| compound | symmetry | system | theory | remark | result |
|---|---|---|---|---|---|
| Zn at the Σ7 (111) twist grain boundary of fcc Cu | - | sitting substitutionally on Cu positions, solute excess counted as 0.86 solute atoms per nm² | LAK + Landauer transport | the same calculation in r2SCAN missed its lab check on pure metals' clean boundaries; the solute changed the boundary's structure; may not be converged | segregation-induced change in GB specific resistance -0.007 fΩ m²; area-normalized resistance 0.0975 fΩ m²; average reflection probability R 9.81 %; G/A (Landauer) 1.006 ×10¹⁵ S/m² |
| gas-phase dissociation IrCp(NCMe)⁻ → Ir(NCMe) + Cp⁻ | - | NCMe: acetonitrile | ωB97M-V//ωB97X-D3(BJ) | not checked against measurements; the ion may have a lower form | dissociation energy D_0 3.50 eV |
| thermal ALD of NiAl on Al-terminated NiAl(100) from NiCp(NO), then Al(CH3)2Cl, then H2 | - | doses: 10 Pa for 2 s then 100 Pa for 10 s then 100 Pa for 10 s, with 5 s purges | a mean-field microkinetic model on RPBE//rev-vdW-DF2 (worse than guessing on published processes) | this model missed its lab check; growth from the precursor alone may be false; the precursor already loosens a ligand as it lands; the model has no sink for the precursor's carbon, so any that stays limits growth; saturation is unsure, as dense layers rebuild the surface; the cycles deposit an excess of the co-reactant's metal, with solid Al2O3 favoured; the co-reactant alone keeps depositing its own metal; not yet steady | net growth per cycle (GPC) of Al at 400 °C 120 atoms/nm²; net growth per cycle (GPC) of Ni at 400 °C 0.017 atoms/nm² |
| iridium monosilicide | Pnma | W diffusing by the vacancy mechanism, at an Ir lattice site with a paired Ir vacancy, cell axes ordered b < a < c | PBEsol on r2SCAN geometries | the same calculation in r2SCAN missed its lab check; a lower path may be missing | Q at fixed vacancy concentration 3.23 eV |
| reaction Mo((CH3)3CN)2Cl2* + H* → Mo((CH3)3CN)2Cl* + HCl* on Mo(110) precovered with 11.4 H per nm² | - | surface cell area 1.75 nm² | harmonic transition-state theory on r2SCAN+rVV10//rev-vdW-DF2 | the same calculation in rev-vdW-DF2 missed its lab check on clean surfaces' barriers; only an estimate, as no saddle converged; may be too fast, as any rise to the separated fragments isn't counted | log10 of the forward rate constant in s⁻¹ at 200 °C, per site at unit coverages -17.4; log10 of the forward rate constant in s⁻¹ at 300 °C, per site at unit coverages -11.7; log10 of the forward rate constant in s⁻¹ at 400 °C, per site at unit coverages -7.8 |
| wurtzite zinc monoxide | - | Zn-site Ir, total magnetic moment 1 μB for q = +2 and 2 μB for q = +1 | HISS | such values missed their lab check | E_em for electron capture at q = +2 (vertical, if radiative) 0.44 eV; vertical photoionization energy for electron emission from charge state +1 2.79 eV; vertical photoluminescence energy for hole capture at charge +1 0.67 eV; vertical photoionization energy for hole emission from charge state +2 3.02 eV |
| 2H-MoTe2 (P63/mmc) with a substitutional P_Te density of 4.1×10²⁰ cm⁻³ (1.56% of the Te sublattice) | - | layered bulk, neutral dopants in a periodic supercell, undoped r2SCAN+rVV10 lattice parameters, without SOC | r2SCAN on r2SCAN+rVV10 geometries | not checked against measurements; its carriers are neither clearly free nor bound; the valence band edge is ill-defined | doping-induced valence-band-edge shift ΔE_v for the lowest split component (minority spin) -0.174 eV; spectral weight of the lowest VBM-derived level (minority spin) 49 %; shift due to doping of the second-lowest minority-spin level arising from the splitting of the valence band maximum (VBM) 0.257 eV; minority-spin spectral weight carried by the second-lowest level arising from the splitting of the valence band maximum (VBM) 49 % |
| argutite (germanium oxide) | - | Ge-site Os, charge 0, spin 1, about D2h symmetry, nucleus: O with 3 Ge at 1.86 to 1.93 Å, 3.47 Å from the atom with the most spin, mean of 4 alike | HSE | - | ¹⁷O Fermi contact term -1.39 MHz; anisotropic ¹⁷O hyperfine coupling constant b (A∥ = a + 2b) -0.30 MHz; quadrupolar coupling constant χ of oxygen-17 8.01 MHz; asymmetry parameter of the electric-field-gradient (EFG) tensor 0.03; spin-up minus spin-down electron count in the atom's Voronoi cell 0.001 electrons; local p-channel spin population (PAW-sphere projection) 0.001 electrons |